Calculated properties

At the PBEsol+DMFT level, the Co-Ag-Cu compound CoAgCu (P2/m, monoclinic) shows a maximum long-time d-shell magnetic moment in the paramagnetic phase of 1.397 Bohr magnetons, a largest instantaneous d-electron local moment of 1.786 Bohr magnetons and a mass enhancement m*/m of 4.039.
At the r2SCAN+SOC level, the Y-Pd-Ag compound Y2PdAg (Fm-3m, cubic) shows a DOS within ~0.4 eV of E_F of 0.642 states/eV per atom.
At the OFR2 level, monoclinic arsenic telluride shows a calculated maximum bandgap in the neighbourhood of the Fermi energy of 0.478 eV and a calculated occupied-unoccupied gap of 0.478 eV. Experimentally, it has a band gap of 1.0 eV (298 K).
According to DFT (r2SCAN), neutral V_As (site 2 of 5) in ordered In0.75Ga0.25P0.375As0.625 (P1, triclinic) (32-atom supercell, elemental reference states) has an E_f of 2.69 eV.
According to DFT (PBEsol), In substituting for Sn (next to 4 S and 2 Te) in Sn3PtS6Te2 (Cm) (1 in 12) has a substitution energy E_sub of 0.05 eV.
According to PBEsol+D3, a neutral I interstitial in I (P2/c) (32-atom cell) (remark: doubtful) has a total spin magnetic moment of the cell of 0.489 Bohr magnetons and a maximum spin magnetic moment on a single atom of 0.035 Bohr magnetons.
At the DFT (r2SCAN) level, a (100) slab of Ti3InN (titanium indium nitride) (C2/m, monoclinic) (t_film = 4.4 Å) shows a work function Φ of 3.86 eV.
At the rSCAN level, InNO2 (P3121) shows a mean atomic volume of 15.3 Å³ per atom.